Calculated properties

Formula	Space group	System	Functional	Result
LaMnTiSi2	I-4m2, tetragonal	-	PBEsol+DMFT	largest long-lived d-shell local moment in the paramagnetic state 1.909 Bohr magnetons; instantaneous d-shell moment (maximum over sites) 2.662 Bohr magnetons; m*/m_band 3.262
VCo3	I4/mmm, tetragonal	-	PBEsol+DMFT	largest long-lived d-shell local moment in the paramagnetic state 0.488 Bohr magnetons; instantaneous d-shell moment (maximum over sites) 1.873 Bohr magnetons; m*/m_band 1.704
triclinic CuWO4	P-1	at 6 GPa	PBEsol+DMFT	largest long-lived d-shell local moment in the paramagnetic state 0.891 Bohr magnetons; instantaneous d-shell moment (maximum over sites) 0.967 Bohr magnetons
MnFe2Co4Pt2	P3m1, trigonal	-	PBEsol+DMFT	largest long-lived d-shell local moment in the paramagnetic state 2.703 Bohr magnetons; instantaneous d-shell moment (maximum over sites) 3.119 Bohr magnetons